DFT results

We ran r2SCAN+SOC on a hafnium-on-indium substitution in CuAu-ordered CuInS2 (P-4m2) (site fraction 1/8) and found that its substitution energy is -0.95 eV.
We ran DFT (r2SCAN) on a hafnium-on-niobium substitution in Ti3NbGe8 (C222) (site fraction 1/4) and found that its substitution energy is -0.23 eV.
We ran hybrid DFT (HSE06) on an indium-on-gallium substitution (5-fold site) in La2Au4ZnGa3 (P-4m2) (site fraction 1/12) and found that its substitution energy is 0.29 eV.
When an antimony-on-selenium substitution (site 2 of 2) in NbSe2 (Cm) (site fraction 1/24) is calculated with optB88-vdW (remark: doubtful: it includes the strain energy of another functional's geometry), the substitution energy is 1.85 eV.
We ran MACE-MPA-0 (machine-learned potential) on Cl substituting for S (next to 4 Cd) in CdHgS2 (P3m1) (1 in 16) and found that its substitution energy is -0.41 eV.
When P substituting for S in Ag4TeO4S (P213) (1 in 4) is calculated with SevenNet-l3i5 (machine-learned potential), the substitution energy is -2.44 eV.
We ran DFT-PBEsol on Sn substituting for P (site 3 of 3) in Ga6Al2N5P3 (Cm) (1 in 6) and found that its substitution energy is 3.16 eV.
When a silver-on-calcium substitution in CaTi2O4 (Cmcm) (site fraction 1/6) is calculated with hybrid DFT (HSE06), the substitution energy is 4.49 eV.
We ran r2SCAN-L on a copper-on-magnesium substitution in MgIn2O4 (Imma) (site fraction 1/4) (remark: doubtful: it includes the strain energy of another functional's geometry) and found that its substitution energy is 5.07 eV.
When a copper-on-palladium substitution in MnP-type PdSi (Pnma) (site fraction 1/16) is calculated with SOGGA (remark: doubtful: it includes the strain energy of another functional's geometry), the substitution energy is 1.43 eV.
We ran MS2 on Pd substituting for Ta in M-YTaO4 (C2/c) (1 in 4) (remark: doubtful: it includes the strain energy of another functional's geometry) and found that its substitution energy is 10.47 eV.
When a gallium-on-tin substitution in LiScPdSn (F-43m) (site fraction 1/8) is calculated with DFT-PBEsol, the substitution energy is 0.56 eV.
We ran hybrid DFT (HSE06) on an arsenic-on-selenium substitution (4-fold site) in CuBiSe2 (Pnma) (site fraction 1/16) (remark: doubtful: it includes the strain energy of another functional's geometry) and found that its substitution energy is 1.43 eV.
When a palladium-on-iridium substitution in pyrite-type IrO2 (site fraction 1/16) is calculated with PET-OMat-S (machine-learned potential), the substitution energy is 0.94 eV.
We ran hybrid DFT (HSE06) on a silicon-on-arsenic substitution (site 1 of 4) in In7GaAs4Sb4 (Pm) (site fraction 1/8) (remark: doubtful: it includes the strain energy of another functional's geometry) and found that its substitution energy is 1.38 eV.
We ran vdW-DF2 on a germanium-on-carbon substitution (site 2 of 3) in NbSi4C5 (I-4m2) (site fraction 1/25) (remark: doubtful: it includes the strain energy of another functional's geometry) and found that its substitution energy is 3.97 eV.
When P substituting for Se (next to 1 Cd and 3 Mg) in MgCdZnSe3 (P3m1) (1 in 12) is calculated with DFT-PBEsol, the substitution energy is 2.58 eV.
We ran AM05 on a tungsten-on-arsenic substitution in tetragonal ADA (H6AsNO4) (site fraction 1/4) (remark: doubtful: it includes the strain energy of another functional's geometry) and found that its substitution energy is -1.92 eV.
We ran DFT (LDA) on a molybdenum-on-tungsten substitution in Ta3W2 (I4/mmm) (site fraction 1/10) (remark: doubtful: it includes the strain energy of another functional's geometry) and found that its substitution energy is -0.20 eV.
We ran SevenNet-l3i5 (machine-learned potential) on a tellurium-on-arsenic substitution (6-fold site) in As2Se3 (C2/m) (site fraction 1/12) (remark: doubtful: it includes the strain energy of another functional's geometry) and found that its substitution energy is 0.52 eV.
We ran SCAN+rVV10 on In substituting for V in VIr3 (Pm-3m) (1 in 8) (remark: doubtful: it includes the strain energy of another functional's geometry) and found that its substitution energy is 2.59 eV.
When a zinc-on-gallium substitution (6-fold site) in a sheet of Ga2S3 (site fraction 1/16) is calculated with r2SCAN+rVV10, the substitution energy is 1.34 eV.
We ran DFT (r2SCAN) on Na substituting for Ca in BaCa2MgSi2O8 (P-3) (1 in 6) and found that its substitution energy is 5.06 eV.
When a gallium-on-boron substitution in InAl2BP4 (C2) (site fraction 1/6) is calculated with DFT-PBEsol, the substitution energy is -2.05 eV.
We ran DFT (r2SCAN) on a zinc-on-palladium substitution (4-fold site) in La2Pd3IrSn4 (C222) (site fraction 1/9) and found that its substitution energy is 0.94 eV.
We ran DFT-PBEsol on Ag substituting for Au (6-fold site) in Ba2Pt5Au5 (Pmmm) (1 in 10) and found that its substitution energy is 0.26 eV.
We ran PET-MAD-S 1.6 (machine-learned potential) on Na substituting for Sr in SrPd2Ga5 (Immm) (1 in 4) and found that its substitution energy is 1.75 eV.
When a scandium-on-tantalum substitution in LaTaO4 (Cmc2_1) (site fraction 1/4) is calculated with DFT-PBEsol, the substitution energy is 3.98 eV.
When a titanium-on-niobium substitution in LaNb2Fe9 (C2/m) (site fraction 1/6) is calculated with DFT (r2SCAN) (remark: doubtful), the substitution energy is -0.66 eV.
When a gold-on-germanium substitution in argutite (GeO2) (site fraction 1/8) is calculated with PET-OMat-S (machine-learned potential), the substitution energy is 6.20 eV.
We ran TM on a bismuth-on-antimony substitution (site 6 of 8) in In3AlSb4 (Cm) (site fraction 1/16) (remark: doubtful: it includes the strain energy of another functional's geometry) and found that its substitution energy is 0.40 eV.
We ran BEEF-vdW on a mercury-on-aluminum substitution (4-fold site) in Ba4CaInAl5 (P-6m2) (site fraction 1/20) and found that its substitution energy is 0.30 eV.